First-principles data

With r²SCAN+rVV10, we obtain for a zero-bias MIM junction of FE Hf₀.₅Zr₀.₅O₂(001) (Pca2_1) with Mo(110) on both sides (8 cation planes thick, ordered alloy, bcc Mo strained to fit the film, abrupt single-domain model, polarization counted from cubic fluorite, with Ta in place of the metal of the electrode's first plane at its top interface, polarized away from the top interface, at the interface that the polarization points toward) (remark: not checked against measurements; the film reconstructed here) an O(film)–Mo(electrode) contacts per unit interface area of 11.4 per nm², a length of the shortest contact between oxygen in the film and molybdenum in the electrode of 2.12 angstrom, a ⟨d⟩ of O(film)–Mo(electrode) contacts of 2.17 angstrom, a Hf(film)–Mo(electrode) contacts per unit interface area of 13.9 per nm², a length of the shortest contact between hafnium in the film and molybdenum in the electrode of 2.79 angstrom and a ⟨d⟩ of Hf(film)–Mo(electrode) contacts of 3.26 angstrom.
With r²SCAN+rVV10, we obtain for a zero-bias MIM junction of FE ZrO₂(001) (Pca2_1) with Mo(110) on both sides (8 cation planes thick, bcc Mo strained to fit the film, abrupt single-domain model, polarization counted from cubic fluorite, with 1/2 O added for each outermost cation at its top interface, polarized away from the top interface, at the interface that the polarization points away from) (remark: not checked against measurements) an O(film)–Mo(electrode) contacts per unit interface area of 27.5 per nm², a length of the shortest contact between oxygen in the film and molybdenum in the electrode of 2.06 angstrom, a ⟨d⟩ of O(film)–Mo(electrode) contacts of 2.17 angstrom, a Zr(film)–Mo(electrode) contacts per unit interface area of 22.5 per nm², a length of the shortest contact between zirconium in the film and molybdenum in the electrode of 3.03 angstrom and a ⟨d⟩ of Zr(film)–Mo(electrode) contacts of 3.53 angstrom.